| Formula | System | Method | Remark | ⁷¹Ga QCC (C_Q) [MHz] | Quadrupolar asymmetry parameter ηQ |
|---|---|---|---|---|---|
| melt-quenched amorphous InGaZnO4 (quench rate 3 K/ps) | Ga atom (with a share of the trapped electrons; neighbours O at 1.93, 2.03, 2.03 and 2.07 Å; nearest metal Ga at 2.60 Å; 1.21 Å from the defect) at an O vacancy holding one H (charge -1; as H on metal; the missing O was bonded to 1 In, 1 Ga and 2 Zn; nearest metals Ga at 1.2 Å, Ga at 1.7 Å, Ga at 2.8 Å, Zn at 3.0 Å and In at 3.3 Å) | HSE06 on r2SCAN geometries | such values missed their lab check; a learned potential made the glass; it may ionize in a larger cell; metals trap two of the electrons, and in HSE06 such forms are almost never as stable as charge +1; the sign means little, as η is near 1 | -13.6 | 0.89 |